Simulation summary

AlB5N6 in P-62m, +4.5% biaxial strain in the (0001) plane, other dimensions held by PBE+D3(BJ) → mean distance to the nearest neighbour 1.552 Å, shortest distance from B to its first shell of neighbours 1.475 Å, longest distance from B to its first shell of neighbours 1.592 Å
Li3Ni3TeO8 in No. 166, (0001) plane strained biaxially by -2.4%, remaining dimensions unchanged by PBEsol → mean distance to the nearest neighbour 1.971 Å, shortest distance from Ni to its first shell of neighbours 1.951 Å, longest distance from Ni to its first shell of neighbours 2.043 Å
MgTiCl3 (magnesium titanium chloride) in No. 63, in the unit cell of MgZrCl3 by PBE → mean distance to the nearest neighbour 2.467 Å, mean distance from the Ti site to its 7 nearest neighbours 2.760 Å
GaAlAs2 (gallium aluminum arsenide) in No. 160, in the unit cell of GaAlP2 by PBE → mean distance to the nearest neighbour 2.384 Å, mean distance from the As site to its 4 nearest neighbours 2.386 Å
BN in No. 187, [1-100]–[0001] shear strain: +2.25% by rev-vdW-DF2 → mean distance to the nearest neighbour 1.450 Å, shortest distance from B to its first shell of neighbours 1.450 Å, longest distance from B to its first shell of neighbours 1.450 Å
WMo2GeSi5 in Cm, -3.6% uniaxial strain along [010], other dimensions held by r2SCAN → mean distance to the nearest neighbour 2.553 Å, shortest distance from Ge to its first shell of neighbours 2.579 Å, longest distance from Ge to its first shell of neighbours 2.660 Å
Cd2Hg2Se3Te in Pm, +6.75% shear strain between [100] and [001] by PBEsol → mean distance to the nearest neighbour 2.666 Å, shortest distance from Se to its first shell of neighbours 2.634 Å, longest distance from Se to its first shell of neighbours 2.674 Å
InAsF4 in No. 65, in the unit cell of AgAsF4 by PBEsol → mean distance to the nearest neighbour 2.082 Å, mean distance from the In site to its 6 nearest neighbours 2.451 Å